Computed values

Within rev-vdW-DF2, the band of the symmetric C-H stretch of CH3 bonded to Si (3 modes per cell) at the reacting site after the step Hf-O-H* + SiMe3(NMe2) → Hf-O-SiMe3* + HNMe2 (earlier: HfCl4 binds at O-H and loses Cl as HCl, then H2O replaces the grafted group's Cl with OH, releasing HCl (three times)) on α-cristobalite SiO2(101) surface with 4.9 single silanol groups per nm² (1.6 nm² surface cell) (remark: not checked against measurements; another conformer than in r2SCAN+rVV10; the product may have lower forms) is found to have an absolute IR intensity A per cell (E-field perpendicular to the surface) of 4.7 km/mol.